Computed values

| crystal | symmetry | case | method | remark | result | measured |
|---|---|---|---|---|---|---|
| GeSn6C | P3m1 | under biaxial strain of +2.4% in the (0001) plane | hybrid DFT (HSE06) | - | density of states N(E) averaged over approximately EF ± 0.2 eV 0.198 states/eV per atom; strain energy 10.01 meV atom⁻¹; avg. in-plane stress (+ = tension) 2.308 GPa | - |
| B2 CoAl | Pm-3m | +1.2% shear strain between [110] and [001] | DFT (PBEsol) | - | computed band-gap energy 0.00 eV | unstrained CoAl (Pm-3m): band gap = 0 eV (metallic, no gap) |
| ruthenium dinitride | Pnnm | - | DFT-LDA | doubtful: it includes the strain energy of another functional's geometry | ΔHf -0.09 eV per atom | - |
| lithium zinc phosphate | I-4 | - | MS-PBEl | - | computed minimum direct band gap 5.471 eV | - |
| AgCu3 | I4/mmm | - | HISS | - | density of states N(E) averaged over approximately EF ± 0.2 eV 0.218 states/eV per atom; average Fermi velocity 14.66 10⁵ m/s | - |
| V4Ta2C3 | P3m1 | - | DFT (PBEsol) | without LO-TO splitting | top zone-centre optical mode 683 cm⁻¹ | - |
| Au3Pd | Pmm2 | - | hybrid DFT (HSE06) | doubtful | density of states N(E) averaged over approximately EF ± 0.2 eV 0.295 states/eV per atom; average Fermi velocity 9.150 10⁵ m/s | - |
| AuNi2Pt3 | P4/mmm | P = 7.5 GPa | hybrid DFT (HSE06) | doubtful | wavenumber of the lowest-lying optical phonon at the Brillouin zone centre (negative if imaginary) -302.1 cm⁻¹ | - |
| Si4Ge3C | Cm | - | hybrid DFT (HSE06) | - | computed band-gap energy 0.00 eV | - |
| PdTa2 | Fmmm | - | PBEsol+DMFT | - | largest long-lived d-shell local moment in the paramagnetic state 0.018 Bohr magnetons; highest instantaneous on-site magnetic moment of the d electrons 0.796 Bohr magnetons; quasiparticle mass renormalization 1.005 | - |
| RbGaSbH | P3m1 | - | DFT (r2SCAN) | doubtful: two programs disagree under PBEsol | static dielectric constant 10.8 | - |
| Ga2Co2LaB | P4/mmm | under +3.38% shear between [100] and [001] | DFT (r2SCAN) | without LO-TO splitting | top zone-centre optical mode 526 cm⁻¹ | - |
| Ir2Al2Ge | P-3m1 | - | MACE-MPA-0 (machine-learned potential) | - | elastic constant C44 88.61 GPa; VRH Poisson's ratio 0.330; polycrystalline longitudinal sound velocity 5.117 km s⁻¹; shear sound speed (polycrystalline) 2.579 km s⁻¹; elastic Debye temperature θD 342.3 K | - |
| B5N4As | Imm2 | - | DFT (r2SCAN) | - | wavenumber of the lowest-lying optical phonon at the Brillouin zone centre (negative if imaginary) 224.9 cm⁻¹ | - |
| AlCu2AgS4 | I-42m | - | r²SCAN+D3(BJ) | - | density of states N(E) averaged over approximately EF ± 0.2 eV 0.758 states/eV per atom | - |
| Ga4ZnP4S | R3m | +1.5% equibiaxial strain in (11-20), other strain components zero | MACE-MPA-0 (machine-learned potential) | - | strain energy 5.128 meV atom⁻¹; avg. in-plane stress (+ = tension) 2.554 GPa | - |
| CuPt-ordered InAlP2 | R3m | at 4 GPa | DFT (r2SCAN) | - | computed band-gap energy 1.58 eV | Al0.5In0.5P (alloy, F-43m): smallest direct gap = 2.61 eV (film, 6e+17 carriers per cm³, p-type cladding layer in laser structure, photoreflectance) |
| Pb2CaBr6 | C2/m | - | r²SCAN+rVV10 | doubtful | hole eff. mass (directional harmonic avg.) 1.510 mₑ | - |
| Ga4CaSr5As8 | C2 | - | DFT (PBEsol) | doubtful | direction-averaged optical dielectric constant 11.35; long-wavelength refractive index n∞ averaged over polarisation directions 3.369 | - |
| antiperovskite MgCo3C | Pm-3m | - | HSEsol | - | net magnetic moment μ 0.85 μB/atom | - |
| wurtzite beryllium sulfide | - | P = 4.5 GPa | DFT (r2SCAN) | without LO-TO splitting | top zone-centre optical mode 635 cm⁻¹ | - |
| Ag4ScZr3 | I4mm | - | DFT (PBEsol) | - | elastic constant C33 150.6 GPa; elastic constant C44 74.50 GPa; VRH Poisson's ratio 0.303; polycrystalline longitudinal sound velocity 4.714 km s⁻¹; shear sound speed (polycrystalline) 2.505 km s⁻¹; elastic Debye temperature θD 310.6 K | - |
| SnIn2AgAu2 | P-4m2 | under biaxial strain of -1.5% in the (001) plane | r²SCAN+SOC | - | volume per atom 22.8 Å3/atom | - |
| HfZr3O | Pm-3m | - | DFT (r2SCAN) | - | ΔHf -1.19 eV per atom | - |
| Sn3PtS7Se | R3m | - | rSCAN | doubtful: it includes the strain energy of another functional's geometry | ΔHf -0.49 eV per atom | - |
| Ga5InAs6 | P31m | -1.5% [11-20] uniaxial strain | DFT (r2SCAN) | without LO-TO splitting | top zone-centre optical mode 274 cm⁻¹ | - |
| Ga6AsSb5 | Pmm2 | - | DFT (r2SCAN) | - | wavenumber of the lowest-lying optical phonon at the Brillouin zone centre (negative if imaginary) 46.23 cm⁻¹; Tr(κL)/3 at 300 K 21.93 W m⁻¹ K⁻¹; Tr(κL)/3 at 300 K with zero isotopic mass variance 22.31 W m⁻¹ K⁻¹ | - |
| Ca4Mg2SSe5 | C2/m | - | HLE17 | doubtful | effective mass of electrons 0.55 mₑ | - |
| Cu2NiSr | R-3m | - | optB86b-vdW | - | ΔHf -0.07 eV per atom | - |
| SnZnAgCuS4 | I-4 | - | DFT-LDA | - | wavenumber of the lowest-lying optical phonon at the Brillouin zone centre (negative if imaginary) 55.50 cm⁻¹ | - |
| GaAlIn2Se4 | P1 | - | hybrid DFT (HSE06) | - | computed band-gap energy 0.71 eV | - |
| AgCrHf | P4/nmm | - | optB88-vdW | - | volume per atom 16.7 Å3/atom | - |